Calculated properties

bond scission of adsorbed N2O that gives N2* and O* on iridium (111); RPBE//rev-vdW-DF2; energy of the activated complex relative to the reactant in the gas phase: 0.29 eV
reaction Mo((CH3)3CN)2(N(CH3)2)2* → Mo((CH3)3CN)2(N(CH3)2)* + N(CH3)2* on Mo(110) precovered with 9.1 NH per nm², 1.75 nm² cell; r2SCAN+rVV10//rev-vdW-DF2 (remark: the same calculation in rev-vdW-DF2 missed its lab check on clean surfaces' barriers; the layer rearranges into a higher form than its reference, and a lower one may exist); energy of the activated complex relative to the reactant in the gas phase: -0.81 eV
reaction Cu(hfac)(vtms)* → Cu(vtms)* + hfac* on Al-terminated θ-CuAl2(001) precovered with 5.5 CH3 per nm², 1.83 nm² cell, hfac: hexafluoroacetylacetonate, vtms: vinyltrimethylsilane, SiC5H12; RPBE//rev-vdW-DF2 (remark: the surface itself rearranges; the layer rearranges into a higher form than its reference, and a lower one may exist); energy of the activated complex relative to the reactant in the gas phase: 1.46 eV; ΔΔE_TS (covered − clean, each vs. gas phase): 2.61 eV
Si2H6* dissociation into SiH3SiH2* and H* on the Si-terminated (112) surface of tetragonal MoSi2 with 7.3 preadsorbed O atoms per nm², 1.24 nm² cell; RPBE//rev-vdW-DF2 (remark: the layer has a lower arrangement that the search missed; the surface itself rearranges; counts from the reactant's rearranged layer; may include a further rebuilding of the surface; a lower path may have been missed; any barrier to entering the layer is left out); energy of the activated complex relative to the reactant in the gas phase: 0.65 eV
Cl transfer from adsorbed SiClI3 to the Si/Ti-terminated C54-TiSi2(131) surface (unit cell with a < b < c) to give SiI3* and Cl*; RPBE//rev-vdW-DF2 (remark: it probably has a faster way to split; only an estimate, as no saddle converged; a reactant or product has no intact minimum); energy of the activated complex relative to the reactant in the gas phase: -0.81 eV
C2H4* → CH2CH* + H* step on the Al-terminated γ-TiAl(110) slab; RPBE//rev-vdW-DF2; energy of the activated complex relative to the reactant in the gas phase: 0.97 eV
reaction Ru(EtCp)2* → Ru(cyclo[C(CHCH3)CHCHCHCH])(EtCp)* + H* on Ru(0001) precovered with 5.0 O per nm², 1.59 nm² cell; rev-vdW-DF2 (remark: this method missed its lab check on clean surfaces' barriers; the barrier may be too high, as the path starts above the reactants' lowest state; any barrier to entering the layer is left out); energy of the activated complex relative to the reactant in the gas phase: -0.78 eV
loss of one H atom from adsorbed BH3 to the Rh(111) surface, leaving BH2* and H*, at a chlorine precoverage of 4.0 atoms per nm², 1.01 nm² cell; RPBE//rev-vdW-DF2 (remark: any barrier to entering the layer is left out); energy of the activated complex relative to the reactant in the gas phase: -1.55 eV
the reaction HCN* → CH* + N* on Cu(111); RPBE//rev-vdW-DF2; energy of the activated complex relative to the reactant in the gas phase: 2.73 eV
surface reaction SiCl3N(C(CH3)(NCH(CH3)2))(CH(CH3)2)(ads) → SiCl2N(C(CH3)(NCH(CH3)2))(CH(CH3)2)(ads) + Cl(ads) on NiSi2(111) (Si termination); rev-vdW-DF2 (remark: this method missed its lab check; the saddle is mainly another motion than the bond's breaking); energy of the activated complex relative to the reactant in the gas phase: 0.32 eV
reaction CH3C(CH2)CH3* → CH3C(CH2)CH2* + H* on Al-terminated RuAl(100) precovered with 1.9 tmm per nm², 1.07 nm² cell, tmm: trimethylenemethane; rev-vdW-DF2 (remark: this method missed its lab check on clean surfaces' barriers; any barrier to entering the layer is left out); energy of the activated complex relative to the reactant in the gas phase: 0.28 eV
surface reaction C2H6_ads → C2H5_ads + H_ads on IrAl(110), Al/Ir termination; RPBE//rev-vdW-DF2; energy of the activated complex relative to the reactant in the gas phase: 1.00 eV
surface step Al(Me-amd)(C2H5)2* → Al(C2H5)2* + Me-amd* on the Al/Co-terminated CoAl(110) surface, Me-amd: N,N'-dimethylacetamidinate; RPBE//rev-vdW-DF2 (remark: the top lies below the separated reactants or products); energy of the activated complex relative to the reactant in the gas phase: 0.29 eV
loss of one Br atom from adsorbed SiBr3N(CH3)2 to the surface, forming SiBr2N(CH3)2* and Br*, on Si-terminated WSi2(112) in the tetragonal phase; RPBE//rev-vdW-DF2; energy of the activated complex relative to the reactant in the gas phase: 1.05 eV
elementary step cyclo[C(CH2CH3)(SiH3)CHCHCHCH]* → C5H4Et* + SiH3* on the silicon-terminated CoSi2(111) surface; RPBE//rev-vdW-DF2; energy of the activated complex relative to the reactant in the gas phase: 1.21 eV